First-principles data

amorphous indium gallium zinc oxide with an atomic ratio of In:Ga:Zn = 2:3:1, O atom (neighbours Zn at 1.93 Å (which has 4 O), In at 2.09 Å (5 O), In at 2.23 Å (6 O); H at 2.02 Å; 2.02 Å from the defect) with the most spin in its sphere at interstitial H (charge 0; as H on metal; nearest metals Zn at 1.8 Å, Ga at 2.2 Å, In at 2.5 Å, Ga at 3.2 Å and Ga at 3.4 Å)
functional: LAK on r2SCAN geometries
remark: a learned potential made the glass; the structure isn't a minimum in HSE06; this form is never the stable one in HSE06
net s spin on the atom (in its PAW sphere): 0.011 electrons
net p spin on the atom (in its PAW sphere): 0.301 electrons